Computed values

When a neutral Se-on-Hg antisite (site 1 of 2) in CdHgZnSe3 (P3m1) (36-atom cell) is calculated with r²SCANh, the theoretical widest band gap in the vicinity of the Fermi level is 1.315 eV and the theoretical HOMO-LUMO gap is 1.315 eV.
When the neutral C interstitial (C_i) in Co3Rh (No. 194) (cell size N_atoms = 24) is calculated with DFT (r2SCAN) (remark: doubtful), the net magnetic moment of the simulation cell (spin only) is 38.15 μB.
When LiK5Sb2 (No. 166) is calculated with HSE03, the V/N is 38.3 A^3/atom.
When Zn at the In position (Zn_In) (site 2 of 4) in Ga3In4ScN8 (No. 8) (sublattice concentration 1/8) is calculated with hybrid DFT (HSE06), the theoretical widest band gap in the vicinity of the Fermi level is 1.635 eV and the theoretical HOMO-LUMO gap is 0.000 eV.